Calculated properties

Ni3AuC in R-3m / r²SCAN / net magnetization: 0.18 Bohr magnetons per atom
ScAuAg in P4/nmm, (100) surface, 8.8 Å film / WC (remark: doubtful: it includes the strain energy of another functional's geometry) / surface energy σ: 1.72 J m-2
Ta2Te3, sheet / GGA-PBEsol / DOS near EF (about ±0.4 eV): 0.448 states/eV per atom
Ba2AgAuSb2 in P-6m2, #187, Sb-site Sn (next to 3 Ag), 1 of 8 replaced / MVS / DOS near EF (about ±0.4 eV): 0.189 states/eV per atom
φ-AgIn2 in I4/mcm, #140, Ag-site Hf, 1 of 8 replaced / HISS / DOS near EF (about ±0.4 eV): 0.362 states/eV per atom
La2MnAu3Ge4 in P-4m2, #115 / PBEsol+DMFT / largest persistent d-electron local moment in the paramagnet: 3.570 Bohr magnetons / max. instantaneous d moment: 3.707 Bohr magnetons
CaPtPdGa2 in P4/nmm, #129, neutral Ga on the Pd site, 30-atom supercell, elemental reference states / GGA-PBEsol / formation energy E_f: 1.03 eV
ZnGeO3 in Pnma, #62, Zn-site Se, 1 of 8 replaced / r²SCAN+D3(BJ)-ATM / substitution energy E_sub: 5.23 eV
FePt5Ni6 in Immm, #71 / PET-OMat-S (machine-learned potential) / G_Hill: 84.14 GPa / polycrystalline Young's modulus (Hill): 218.6 GPa / isotropic Poisson ratio (VRH): 0.299 / longitudinal wave velocity of the polycrystalline aggregate: 4.466 km/s / transverse acoustic velocity vT in polycrystalline form: 2.392 km/s / Debye temperature ΘD from the average sound velocity: 338.1 K
MnPdP in P4/nmm, neutral P vacancy, 24-atom cell, from the pure elements / HSE (remark: doubtful: it includes the strain energy of another functional's geometry) / formation energy E_f: 1.06 eV
Mo2Ir3Si4 in Imm2, #44 / r²SCAN / ρ: 10.07 g/cc / mean nearest-neighbor separation: 2.483 angstrom / cell parameter a: 4.089 angstrom / unit-cell parameter b: 12.26 angstrom / unit-cell edge length c: 5.795 angstrom / mean interatomic distance between iridium and its 8 nearest neighbouring atoms: 2.505 angstrom
CaH2ZnSiO5 in Cc, #9, O-site N (site 5 of 5), 1 of 20 replaced / r²SCAN-L / total spin moment per cell: 1 Bohr magnetons / highest spin magnetic moment among all atomic sites: 0.545 Bohr magnetons
FePt3 in P63/mmc, #194, (0001) face, d_slab = 8.9 Å / MEAM (force field) / surface energy σ: 2.05 J m-2
ordered Zr0.5Ti0.5I2, neutral I vacancy (site 2 of 4) in a sheet, supercell size: 36 atoms / r²SCAN+D3(BJ)-ATM / electron affinity (EA): 3.72 eV
HgGaTeI, Ga-site Zn in a sheet, 1 of 9 replaced / HSE (remark: doubtful) / electron affinity (EA): 5.12 eV
HfTeSe4 in C2/m, sheet, 1 layer / r²SCAN+D3(BJ) / directional harmonic mean hole mass ⟨1/mh*⟩⁻¹: 0.277 m0
Cd2Au2InSn in P-4m2, #115 / MS-PBEl / volume: 23.1 Å3/atom
ordered Sc1.5Al1.5NO3 in C2/m, #12, neutral Sc vacancy (6-fold site), supercell size: 28 atoms / MS0 (remark: doubtful: the moment doesn't fit the electron count, so bands are partly filled on this k-mesh) / total spin moment per cell: 2.071 Bohr magnetons / highest spin magnetic moment among all atomic sites: 0.576 Bohr magnetons
AlB3N2P2 in Cm, #8, ultrathin sheet, 1 monolayer / HSE06+D3 / mean nearest-neighbor separation: 1.607 angstrom / vertical distance between the top and bottom atoms: 3.384 angstrom / cell parameter a: 3.041 angstrom / unit-cell parameter b: 5.211 angstrom
SrVZnF6 in P312, neutral F vacancy, 27-atom cell / BLYP / total spin moment per cell: 8 Bohr magnetons / highest spin magnetic moment among all atomic sites: 2.518 Bohr magnetons
Nb2Co3Al in P63/mmc / r²SCAN+rVV10 / ΔHf: -0.20 eV atom⁻¹
Ni2HfGe2 in P4/nmm, #129, (100) face, d_slab = 5.6 Å / HSE (remark: doubtful: it includes the strain energy of another functional's geometry) / surface energy σ: 1.73 J m-2
Ni3Te2Se4 in C2/m, (110) surface, 3.6 Å film / r²SCAN+rVV10 (remark: doubtful: it includes the strain energy of another functional's geometry) / surface energy σ: 0.68 J m-2
c-Hf3N4 / r²SCAN / calculated widest band gap in the vicinity of the Fermi level: 1.356 eV / calculated HOMO-LUMO energy gap ΔEHL: 1.356 eV [experiment: band gap 1.8 eV (cubic Th3P4 type, nearly direct; spectroscopy combined with theory, soft X-ray spectroscopy)]
CoCu3Al4 in P4/mmm, #123, (110) face, d_slab = 6.2 Å / r²SCAN / surface energy σ: 1.37 J m-2
ordered Hf0.5Ti0.5N in P-3m1, #164 / DFT-LDA (remark: doubtful: it includes the strain energy of another functional's geometry) / ΔHf: -2.37 eV atom⁻¹
Ag6Cu in R-3, #148, (11-20) face, d_slab = 3.7 Å / MACE-MPA-0 (machine-learned potential) / surface energy σ: 0.87 J m-2
Cs2RbCr3Se6 in Cm, #8 / r²SCAN / transverse acoustic velocity vT in polycrystalline form: 2.328 km/s / Debye temperature ΘD from the average sound velocity: 259.9 K
YbRu2Si2 in I4/mmm / r²SCAN (remark: doubtful: the average over energy may be far from the value at the Fermi level itself, and can even change the other way) / DOS near EF (about ±0.4 eV): 2.936 states/eV per atom
Ca3MgAg2 in P4/mmm, #123, neutral Ca vacancy (8-fold site), supercell size: 24 atoms / HSE03 / DOS near EF (about ±0.4 eV): 0.609 states/eV per atom
MnGe2 in I4/mcm, #140, Mn-site Co, 1 of 8 replaced / GGA-PBEsol / DOS near EF (about ±0.4 eV): 0.636 states/eV per atom / spin polarization near EF: -2.35 % / total spin moment per cell: 10.36 Bohr magnetons / highest spin magnetic moment among all atomic sites: 1.788 Bohr magnetons
RbAgS3 in C2/c, #15, (001) face, d_slab = 7.0 Å / r²SCAN / calculated Eg^dir: 1.801 eV